Relaxed structures from a DFT study of B at the Σ3 (110) twist grain boundary in bcc W

They can include metastable forms and reference structures, such as a clean host or a free molecule. Learned potentials proposed many of the starting structures, and made any amorphous part.

A bicrystal and its third vector (BW156), relaxed in r2SCAN:
157
Lattice="7.7624 5.4888 -0.0066 -7.7624 5.4888 0.0055 3.8583 -0.003 29.3605" pbc="T T T"
W 2.577 3.667 -0.003
W -2.617 4.557 0.003
W 5.146 4.558 -0.004
W -5.186 6.412 0.002
W 2.577 6.411 -0.004
W -2.617 7.302 0.002
W 5.146 7.301 -0.003
W 2.576 9.155 -0.003
W 1.296 1.828 2.204
W 3.886 2.742 2.22
W -1.286 3.658 2.209
W 1.295 4.572 2.204
W -3.876 5.486 2.225
W 3.886 5.487 2.22
W -1.286 6.402 2.208
W 6.476 6.402 2.203
W 1.294 7.316 2.204
W 3.886 8.231 2.22
W -1.286 9.147 2.208
W 1.295 10.061 2.204
W 0.004 2.742 4.444
W 2.591 3.661 4.445
W -2.582 4.571 4.449
W 5.181 4.571 4.444
W 0.004 5.487 4.444
W 7.767 5.487 4.438
W -5.173 6.405 4.449
W 2.59 6.405 4.444
W -2.581 7.315 4.449
W 5.181 7.315 4.443
W 0.004 8.232 4.444
W 2.59 9.149 4.444
W 1.297 1.829 6.685
W 3.888 2.743 6.685
W -1.286 3.654 6.69
W 1.296 4.575 6.684
W -3.875 5.486 6.69
W 3.887 5.488 6.686
W -1.286 6.4 6.69
W 6.476 6.399 6.686
W 1.296 7.318 6.685
W 3.887 8.232 6.686
W -1.286 9.145 6.691
W 1.296 10.062 6.686
W 0.002 2.743 8.938
W 2.593 3.662 8.924
W -2.579 4.568 8.932
W 5.184 4.572 8.929
W 0.003 5.488 8.935
W 7.769 5.489 8.935
W -5.171 6.401 8.927
W 2.591 6.406 8.927
W -2.578 7.313 8.929
W 5.184 7.316 8.928
W 0.003 8.231 8.938
W 2.589 9.144 8.925
W 3.891 2.739 11.142
W -3.863 5.469 11.134
W 3.892 5.5 11.143
W 1.301 1.829 11.165
W -1.282 3.654 11.182
W 6.476 3.66 11.169
W 1.283 4.586 11.165
W -1.286 6.402 11.181
W 6.481 6.406 11.177
W 1.289 7.321 11.177
W 3.884 8.23 11.158
W 1.291 10.058 11.177
W 2.63 0.879 13.315
W 2.656 3.8 13.299
W -2.599 4.555 13.4
W 5.18 4.582 13.395
W 2.587 6.457 13.398
W -2.595 7.309 13.391
W 5.162 7.309 13.4
W 2.585 9.141 13.399
W 0.008 2.717 13.481
W -0.004 5.482 13.479
W 7.747 5.452 13.471
W -0.015 8.234 13.478
B 1.919 2.351 14.601
W 3.83 2.714 15.731
W -3.908 5.449 15.739
W 3.842 5.481 15.732
W 3.855 8.231 15.732
W -1.341 4.58 15.815
W 6.438 4.553 15.809
W 1.253 6.456 15.808
W -1.324 7.306 15.807
W 6.433 7.307 15.817
W 1.253 9.14 15.808
W 1.21 0.876 15.892
W 1.184 3.798 15.91
W 2.538 1.828 18.044
W -2.637 3.657 18.04
W 5.121 3.652 18.026
W 2.555 4.585 18.044
W -2.641 6.403 18.03
W 5.125 6.399 18.027
W 2.549 7.319 18.031
W -0.045 8.228 18.049
W 2.548 10.056 18.032
W -0.052 2.737 18.067
W -0.053 5.499 18.064
W 7.702 5.467 18.073
W 3.835 2.741 20.27
W 1.244 3.659 20.286
W -1.344 4.57 20.28
W 6.418 4.566 20.277
W -3.93 5.486 20.273
W 3.836 5.485 20.273
W 1.246 6.403 20.282
W 9.008 6.399 20.281
W -1.345 7.315 20.28
W 6.418 7.312 20.279
W 3.836 8.228 20.27
W 1.247 9.141 20.284
W 2.54 1.824 22.524
W -0.048 2.741 22.53
W 5.128 3.656 22.519
W 2.541 4.57 22.525
W -0.047 5.487 22.529
W 7.715 5.485 22.525
W -2.633 6.402 22.521
W 5.129 6.402 22.518
W 2.541 7.313 22.523
W -0.047 8.231 22.529
W 5.128 9.147 22.517
W 2.54 10.058 22.522
W 3.834 2.739 24.742
W -3.929 5.485 24.748
W 3.834 5.485 24.742
W 3.834 8.229 24.742
W 1.243 3.656 24.765
W -1.338 4.57 24.765
W 6.425 4.57 24.76
W 1.243 6.4 24.764
W 9.006 6.4 24.759
W -1.338 7.314 24.765
W 6.425 7.315 24.759
W 1.244 9.143 24.765
W 2.55 1.816 26.976
W -0.047 2.741 27.047
W 5.121 3.668 26.968
W 2.551 4.56 26.975
W -0.046 5.485 27.047
W 7.715 5.485 27.041
W -2.642 6.412 26.974
W 5.121 6.412 26.969
W 2.551 7.303 26.974
W -0.046 8.23 27.046
W 5.121 9.157 26.968
W 2.551 10.048 26.975
W 3.84 2.738 29.282
W 3.839 5.481 29.282
W 11.602 5.482 29.276
W 3.839 8.225 29.282

A bicrystal and its third vector (W78), relaxed in r2SCAN:
78
Lattice="7.7624 0 0 0 5.4888 0 3.8812 0 29.3043" pbc="T T T"
W 2.596 0.927 -0.001
W 5.166 1.818 -0.001
W 2.596 3.671 -0.001
W 5.166 4.562 -0.001
W 3.881 0 2.226
W 6.472 0.915 2.209
W 1.291 1.83 2.209
W 3.881 2.744 2.226
W 6.472 3.659 2.209
W 1.291 4.574 2.209
W 7.762 0 4.444
W 2.586 0.917 4.45
W 5.177 1.827 4.45
W 7.762 2.744 4.444
W 2.586 3.661 4.45
W 5.177 4.572 4.45
W 3.881 0 6.691
W 6.471 0.913 6.691
W 1.291 1.831 6.691
W 3.881 2.744 6.691
W 6.471 3.658 6.691
W 1.291 4.575 6.691
W 7.762 0 8.939
W 2.586 0.917 8.933
W 5.177 1.827 8.933
W 7.762 2.744 8.939
W 2.586 3.661 8.933
W 5.177 4.572 8.933
W 3.881 0 11.157
W 6.472 0.915 11.174
W 9.053 1.83 11.174
W 3.881 2.744 11.157
W 6.472 3.659 11.174
W 9.053 4.574 11.174
W 2.596 0.927 13.384
W 5.166 1.818 13.384
W 2.596 3.671 13.384
W 5.166 4.562 13.384
W 7.762 0 13.459
W 7.762 2.744 13.459
W 3.881 0 15.7
W 3.881 2.744 15.7
W 9.048 0.926 15.772
W 6.477 1.818 15.772
W 9.048 3.67 15.772
W 6.477 4.563 15.772
W 7.762 0 17.998
W 5.172 0.915 17.982
W 2.59 1.83 17.982
W 7.762 2.744 17.998
W 5.172 3.659 17.982
W 2.59 4.574 17.982
W 3.881 0 20.216
W 9.056 0.917 20.223
W 6.468 1.828 20.223
W 3.881 2.744 20.216
W 9.056 3.661 20.223
W 6.468 4.572 20.223
W 7.762 0 22.471
W 5.175 0.917 22.464
W 10.35 1.828 22.464
W 7.762 2.744 22.471
W 5.175 3.661 22.464
W 10.35 4.572 22.464
W 3.881 0 24.689
W 9.053 0.915 24.705
W 6.472 1.83 24.705
W 3.881 2.744 24.689
W 9.053 3.659 24.705
W 6.472 4.574 24.705
W 5.167 0.926 26.915
W 10.358 1.818 26.915
W 5.167 3.67 26.915
W 10.358 4.563 26.915
W 7.762 0 26.987
W 7.762 2.744 26.987
W 3.881 0 29.228
W 3.881 2.744 29.228

A bicrystal and its third vector (W39), relaxed in r2SCAN:
{"group": "C2/m", "cell": {"a": 7.762, "b": 58.613, "c": 2.744, "beta": 90.0}, "sites": [["W", "2b", 0, 0.5, 0], ["W", "4g", 0, 0.0383, 0], ["W", "4g", 0, 0.1155, 0], ["W", "4g", 0, 0.1929, 0], ["W", "4g", 0, 0.2692, 0], ["W", "4g", 0, 0.3463, 0], ["W", "4g", 0, 0.4238, 0], ["W", "4i", 0.1663, 0, 0.6675], ["W", "8j", 0.1655, 0.3858, 0.6623], ["W", "8j", 0.1656, 0.1549, 0.3376], ["W", "8j", 0.1662, 0.0765, 0.6666], ["W", "8j", 0.1662, 0.3074, 0.3333], ["W", "8j", 0.1667, 0.2309, 0.3339], ["W", "8j", 0.1669, 0.4618, 0.6658]]}
